Simulation summary

HSE06 gives Na2AgAuTeSe (space group Pmm2, #25) (remark: doubtful: it includes the strain energy of another functional's geometry) a mixing enthalpy with respect to P4mm Na2Ag2TeSe and P4mm Na2Au2TeSe of -7.658 meV atom⁻¹.